At the HSE06 + transition-state theory with a kT/h prefactor level, a near-interface Si dangling bond with two Si and one Ge back-bonds in the HfO2/SiO2/Si-strained Si0.5Ge0.5(001) stack (0.5 Å into the Si0.5Ge0.5 from interface 1, the upper (001) face of Si0.5Ge0.5 against SiO2, total charge +1, reaction: Si-H → bare Si + H in a nearby bond) (remark: one path at one site in one model; the products have a lower arrangement; a carrier stays in the bands, so the reacting atoms have another charge; this method missed its lab check) shows a zero-point-corrected log10 of the reverse reaction rate in s⁻¹ at 125 °C of 5.7 and a zero-point-corrected log10 of the reverse reaction rate in s⁻¹ at 400 °C of 8.9.